compound; case; theory; remark; result
isolated neutral Si–Au atom pair; lowest state found, head-on (180° c.m. scattering), c.m. energies; scalar-relativistic MP2; not checked against measurements; minimum approach distance at an energy of 1000 eV 0.578 angstrom
tetragonal La:HfO2 (space group P42/nmc) with 6.25% La on the cation sublattice, 1.56% compensating vacancies on the O sublattice and sequential dopant filling of adjacent cation layers perpendicular to the polar phase's c axis; Hf30La2O63 periodic cell, no epitaxial constraint, relaxed lattice; r2SCAN+rVV10; "not checked against measurements; the tetragonal cell is distorted, and is tetragonal only on average"; "short lattice constant of the pseudocubic cell 5.097 angstrom; intermediate-length cell edge in the pseudocubic setting 5.108 angstrom; largest of the three pseudocubic cell lengths 5.156 angstrom"